First-principles data

Formula; Space group; Case; Method; Remark; Energy difference ΔE with respect to the P3m1 ordered configuration [meV atom⁻¹]
Mo2SSe3; P-3m1; P-3m1 order with 5% unlike pairs; GFN1-xTB (tight binding); doubtful: it relaxed to a cell whose proportions differ from the given one's by over 8%; 5.513
AlBP₂; P1; P1-ordered; PET-OMat-S (machine-learned potential); -; -45.12
AuSb₂GaTe₅; P3̄m1; P3̄m1 chemical order, 0% hetero-pairs; DFT (LDA); doubtful: it includes the strain energy of another functional's geometry; 10.69
AlGaAs₂; Cc; -; GFN1-xTB (tight binding); -; -3.283
TaWMoP₃; P6̄m2; P6̄m2 chemical order, 0% hetero-pairs; RPBE; doubtful: it includes the strain energy of another functional's geometry; -10.89
W2S3Se; P-3m1; -; PBE+D3(BJ); -; 1.145
Ta₃WC₂; P3̄m1; P3̄m1 chemical order, 12% hetero-pairs; PET-MAD-S 1.6 (machine-learned potential); -; 10.30
ScInN₂; R3̄m; -; DFT-PBEsol; -; 11.45
HfNb₂Mo₃N₆; P6̄m2; P6̄m2 chemical order, 33% hetero-pairs; LAK; doubtful: it includes the strain energy of another functional's geometry; 3.466
TiW₃Al₂C₂; P3̄m1; P3̄m1 chemical order, 0% hetero-pairs; MACE-MPA-0 (machine-learned potential); -; 32.00
MoSSe; P3̄m1; -; GFN1-xTB (tight binding); doubtful: it relaxed to a cell whose proportions differ from the given one's by over 8%; 12.33
WSSe; P6̄m2; -; GFN1-xTB (tight binding); doubtful: it relaxed to a cell whose proportions differ from the given one's by over 8%; -5.518
InGaP2; Pmc21; Pm order with 67% unlike pairs; DFT (r2SCAN); doubtful: it includes the strain energy of another functional's geometry; -20.55
GaScN2; R-3m; -; DFT-PBEsol; -; 6.644
Mo2S3Se; P-6m2; -; r2SCAN+rVV10; doubtful: it includes the strain energy of another functional's geometry; 2.213
In₄Se₃S; P3̄m1; P3̄m1 chemical order, 17% hetero-pairs; PBE+D3; doubtful: it includes the strain energy of another functional's geometry; 0.064
GaInN2; Pmc21; Pm order with 67% unlike pairs; PBE+D4; doubtful: it includes the strain energy of another functional's geometry; -47.57
HfSeTe; P21/m; -; DFT (r2SCAN); doubtful: it includes the strain energy of another functional's geometry; -1.862
W₂SSe₃; P6̄m2; P6̄m2 chemical order, 15% hetero-pairs; PET-OMat-S+D3(BJ) (machine-learned potential); -; 3.056
HfTaMoC₃; P3̄m1; P3̄m1 chemical order, 33% hetero-pairs; TPSS; doubtful: it includes the strain energy of another functional's geometry; -7.964
CdZnO₂; Pmn2₁; Pm chemical order, 50% hetero-pairs; DFT (r2SCAN); doubtful: it includes the strain energy of another functional's geometry; -35.20
Zn₂SeTe; Cm; -; Stillinger-Weber (force field); -; -5.169
Sn₂SSe₃; P3̄m1; P3̄m1 chemical order, 12% hetero-pairs; DFT (r2SCAN); doubtful: it includes the strain energy of another functional's geometry; -0.100
Hf₂SSe₃; P3̄m1; P3̄m1 chemical order, 12% hetero-pairs; PET-MAD-S 1.6+D3(BJ) (machine-learned potential); -; 0.491
InAlN₂; Cm; Cm chemical order, 54% hetero-pairs; PBE+D3; doubtful: it includes the strain energy of another functional's geometry; -37.37
ZrTiVN₃; P3̄m1; P3̄m1 chemical order, 33% hetero-pairs; rSCAN; doubtful: it includes the strain energy of another functional's geometry; 0.883